First-principles data

Crystal; Symmetry; System; Functional; Remark; Result
Co; P6₃/mmc; [0001]-oriented step edge on the (10-10) face, unreconstructed, terrace ending in a close pair of planes, one layer high, from the vicinal (6-1-50) surface with terraces 13.5 Å wide, second lowest-energy edge termination in PBEsol, whose least coordinated atom is Co with 5 neighbours; LDA on rescaled PBEsol geometries; the same calculation in r2SCAN+rVV10 missed its lab check; "step formation energy per period 1170 meV; step formation energy per length 298.6 meV/Å"
amorphous InGaO_x (In/Ga = 1/2); -; "18 O atoms (those within 4 Å of the defect) at an O vacancy holding two H (charge 0; as two H on metals; the missing O was bonded to 3 Ga; nearest metals Ga at 1.9 Å, Ga at 2.3 Å, Ga at 2.7 Å, Ga at 3.0 Å and Ga at 3.3 Å)"; DFT (r2SCAN); "not checked against measurements; a learned potential made the glass; includes a lasting rearrangement of the glass"; mean initial-state O 1s binding-energy shift (relative to the same atoms without the defect) -0.13 eV
the product complex of the gas-phase ligand exchange Pt(acac)2 + SiH2I2 → Pt(acac)I + SiH2IOC(CH3)(CHC(CH3)(O)); -; "singlet; acac: acetylacetonate"; ωB97X-D3(BJ); -; "Si-O distance (bond that the reaction forms) 1.72 Å; Si-O Mayer bond order (bond that the reaction forms) 1.84"
CoSi₂; Fm-3m; decohesion at a (111) layer of interstitial oxygen atoms, fluorite-type structure, 2.05 O per nm² or 1 per 4 primitive cells of the plane, neutral cell, cut between atomic planes 1.53 Å apart, with Si outermost on both sides; RPBE on rescaled r2SCAN geometries; not checked against measurements; "change in the rigid work of separation per O atom (from the pure crystal's) 0.05 eV; peak traction (in rigid separation, estimated at r2SCAN's peak opening) 25.5 GPa; relative change in the peak traction (from the pure crystal's, estimated at r2SCAN's peak opening) 1.2 %"
α-cristobalite SiO2(101) with 4.9 single silanols per nm²; -; "O atom (in CH3AlClO3; bonded to H and O; accepting an H bond from O, donating an H bond to O) of the adsorbed product of the step O-AlMeCl* + O3 → O-AlCl(CH2-OOOH)* (earlier: AlMe2Cl monomer binds at O-H and loses Me as CH4), coverage 0.61 per nm²"; r2SCAN ΔSCF on r2SCAN+rVV10 geometries; "its lab check passed, but had no case like this; the product may have lower forms"; initial-state part of the O 1s shift (relative to the substrate's own line) 2.14 eV
unpassivated InP(110) surface; -; "etch step *InBr + Br2(g) → *InBr-Br + Br (on 1 P), where Br is shared with In (Br2 splitting its Br-Br bond; once the site has reacted with 1 Br2), 1.47 nm² cell"; HSE06-D3(BJ)//r2SCAN+rVV10; "not checked against measurements; a higher saddle may lie on the way; a lower path may exist; the saddle covers only a later part of the step; the saddle covers only part of the step"; reverse barrier 0.00 eV
amorphous In-Zn oxide (In:Zn = 1:1); -; "O atom (bonded to 2 In and 2 Zn; 3.10 Å from the defect) at an O vacancy (charge 0; the missing O was bonded to 1 In and 2 Zn; nearest metals Zn at 1.4 Å, Zn at 1.7 Å, In at 1.9 Å, Zn at 3.4 Å and Zn at 3.5 Å)"; LAK on r2SCAN geometries; "such values missed their lab check; a learned potential made the glass"; quadrupole coupling C_Q of ¹⁷O 1.75 MHz
gaseous InF(NH2)2; -; name: diamidofluoroindium; binary-encounter-Bethe (BEB) theory on G0W0 levels//ωB97X-D3(BJ); not checked against measurements; "total electron-impact ionization cross section at 10 eV 0.00243 Å²; total electron-impact ionization cross section at 12 eV 0.403 Å²; total electron-impact ionization cross section at 15 eV 1.37 Å²; total electron-impact ionization cross section at 20 eV 3.43 Å²; total electron-impact ionization cross section at 30 eV 6.55 Å²; total electron-impact ionization cross section at 50 eV 9.71 Å²"
p(2×1)-O/W(110) (0.5 ML, threefold hollow); -; "Ti atom (in Cl3Ti; bonded to 3 Cl, and to 2 O of the surface) of the adsorbed product of the step TiCl4 → TiCl3* + Cl*, coverage 0.88 per nm²"; r2SCAN on r2SCAN+rVV10 geometries; the product may have lower forms; "Bader charge of Ti (ground state) 1.92 e; Bader charge of Ti (with the core hole, counting its charge) 1.55 e; adsorbate's gain of Bader electrons with the core hole (which overstates the charge transfer) 1.24"
parallel MgCl₂/ZrS₂ bilayer (MgCl₂ on top) in AbC CaB stacking; -; sites lettered from the bottom, anions in capitals, strained to a common lattice; DFT-LDA; not checked against measurements; "energy relative to AbC AbC stacking 47.99 meV per unit cell; interlayer spacing between the facing atomic planes 3.497 Å; electrostatic potential step (vacuum above minus below) 140.7 mV"
3R-MoS2; R3m; interstitial Ni; DD-RSH-CAM; "a lower state may be missing; less sure for a partly filled d or f shell; a charge may not be stable; this method missed its lab check"; "transition level below conduction band (+2/+1) 0.44 eV; transition level below conduction band (+1/0) 0.25 eV"
amorphous InZnO_x (In/Zn = 2/1); -; "H atom (neighbours In at 1.79 Å (which has 4 O), In at 2.31 Å (5 O); nearest O at 2.82 and 2.83 Å) at an O vacancy holding two H (charge +2; as one H on metal and a hydroxyl; the missing O was bonded to 4 In; nearest metals In at 1.9 Å, In at 2.4 Å, In at 2.5 Å, In at 2.9 Å and Zn at 3.5 Å)"; HSE06 on r2SCAN geometries; "such values missed their lab check, which had only other elements; a learned potential made the glass"; "quadrupole coupling C_Q of ²H 0.062 MHz; field-gradient asymmetry η 0.08"
clean wz-ZnO(10-10) surface; -; ordered monolayer of the thiol C11H24S (R-SH → RS* + H*, R = undecyl, H* on a surface anion), 3.98 molecules per nm², 2 per cell; rev-vdW-DF2; not checked against measurements; "reaction energy per molecule (from the uncoated surface and the gas, negative if favourable) -2.67 eV; reaction energy per area (from the uncoated surface and the gas, negative if favourable) -10.6 eV/nm²"
amorphous oxide with a metal composition of In:Ga:Zn = 5:1:3; -; "Zn atom (neighbours O at 1.99, 2.07, 2.21 and 2.22 Å; H at 1.67 Å; nearest metal Zn at 3.06 Å; 1.67 Å from the defect) at an O vacancy holding one H (charge -1; as H on metal; the missing O was bonded to 2 In, 1 Ga and 1 Zn; nearest metals Ga at 1.8 Å, In at 2.1 Å, In at 2.2 Å, Zn at 2.2 Å and In at 3.5 Å)"; LAK on r2SCAN geometries; "such values missed their lab check; a learned potential made the glass; it may ionize in a larger cell; metals trap two of the electrons, and in HSE06 such forms are almost never as stable as charge +1; the sign means little, as η is near 1"; "quadrupole coupling C_Q of ⁶⁷Zn 9.4 MHz; field-gradient asymmetry η 0.93"
WO₃ in the amorphous state; -; reaction W-O + NH3 → W-NH2 + H-O of one molecule with one W-O bond, at one 1.7 Å bond picked as typical, with the attacked W bonded to 5 O, and the leaving O to 1 W; r2SCAN+rVV10; "barely checked against measurements; a learned potential made the glass; its cells are open ones, with large voids; probably about 0.2 eV too low, to judge by coupled cluster on molecules; the search is unsure in glasses with a metal; the attacked bond doesn't fully break"; "transition-state energy (relative to the free gas and the empty glass) 0.62 eV; activation barrier (from the molecule's lowest state beside the bond) 1.91 eV"
missing O atom with added H near the Al₂O₃-on-In-terminated-InP(001) interface; -; 0.1 Å into the amorphous Al2O3 from interface 1, the upper cation-terminated (001) face of InP against Al2O3; TASK; "one site in one model; includes a wider rearrangement of the stack; the same calculation in HSE06 missed its lab check"; "transition level above valence band of InP (+1/0) 1.22 eV; transition level above valence band of InP (0/-1) 1.77 eV"
bare, unpassivated (10-10) GaN; -; "surface N atom (bonded to 3 Ga, and to Si of the adsorbate; level with the adsorbate-free surface's top heavy atom) beside intact adsorbed SiF4, coverage 1.01 per nm²"; r2SCAN ΔSCF on r2SCAN+rVV10 geometries; "its lab check passed, but had no case like this; partly dissociated, with a bond stretched by over 18%"; "core-level N 1s binding energy (from the vacuum level of the adsorbate-free surface, calibrated to one measured line) 402.43 eV; core-level N 1s binding-energy shift (relative to the substrate's own line) 0.65 eV; initial-state part of the N 1s shift (relative to the substrate's own line) 0.05 eV; final-state (screening) part of the N 1s shift (relative to the substrate's own line) 0.60 eV"
RhCl(CO) adsorbed on Si-terminated MnP-type RhSi(011) (axes b < a < c) precovered with 3.8 Cl per nm²; -; 1.58 nm² cell; RPBE//rev-vdW-DF2; the same calculation in rev-vdW-DF2 missed its lab check on clean surfaces; formation energy (against Rh(s), CH4(g), H2O(g), HCl(g) and H2(g)) 1.15 eV
cation-terminated In₀.₅Ga₀.₅As(001)/Al₂O₃ heterostructure; -; "Al atom (bonded to 4 O at 1.75 to 1.80 Å; 2.0 Å from the defect's centre; 3.4 Å into the amorphous Al2O3 from the interface) at an O vacancy (charge +2; 1.7 Å into the amorphous Al2O3 from the interface) in a stack"; PBEsol ΔSCF on HSE06 geometries; "atoms' shifts narrowly missed their lab check; one small model of the interface; the alloy is an ordered stand-in; the frozen core made Al's shifts 12% off in test molecules"; "core-level Al 2p binding-energy shift (relative to the same atom without the defect) 1.39 eV; initial-state part of the Al 2p shift (relative to the same atom without the defect) 1.27 eV; final-state (screening) part of the Al 2p shift (relative to the same atom without the defect) 0.12 eV"
diffusion of the pair of substitutional S and a vacancy on Si sites along the (131) twin boundary in C54 TiSi2; -; with a the shortest axis and c the longest; RPBE; not checked against measurements; "migration barrier (along [10-1]) 1.92 eV; migration barrier (in the plane, perpendicular to [10-1]) 2.07 eV; migration barrier in the easiest direction minus the bulk's 1.04 eV; migration barrier in the easiest direction minus the bulk's, plus the segregation energy -0.29 eV"
amorphous In-Zn oxide (In:Zn = 5:1); -; "O atom (bonded to 4 In; 2.44 Å from the defect) at an O vacancy holding two H (charge 0; as two H on metals; the missing O was bonded to 3 In; nearest metals In at 2.0 Å, In at 2.3 Å, In at 2.5 Å, Zn at 2.9 Å and In at 3.4 Å)"; DFT (r2SCAN); "such values missed their lab check; a learned potential made the glass"; "quadrupole coupling C_Q of ¹⁷O -1.88 MHz; field-gradient asymmetry η 0.64"
Si; -; C(Si)-Clᵢ associate, net spin 1 μB at charge 0 and 0 μB at charge -1, in a metastable form at charge 0; HISS; "it has rearranged away from the named sites; this method missed its lab check"; "transition level above valence band (0/-1) 1.34 eV; transition level below conduction band (0/-1) 0.08 eV"
RhF₆* → RhF₅* + F* on Rh(111) precovered with 9.9 O/nm²; -; 1.01 nm² cell; harmonic transition-state theory on RPBE//rev-vdW-DF2; "the barrier may be too high, as the path starts above the reactants' lowest state; the layer rearranges into a higher form than its reference, and a lower one may exist; the search may have missed a lower arrangement of the layer; any barrier to entering the layer is left out; no saddle was found on the path; may be too fast, as any rise to the separated fragments isn't counted"; log10 of the reaction probability per collision from the gas (300 °C, if the layer doesn't block it) -7.0
tungsten diffusion in the Ir lattice; -; -; RPBE; the same calculation in r2SCAN missed its lab check; activation energy including any defect formation 4.58 eV